* trigonal Pb2GeSe3 (space group P-3m1, trigonal), P-3m1 order with 17% unlike pairs: PET-MAD-S 1.6 (machine-learned potential) E_form -0.48 eV atom⁻¹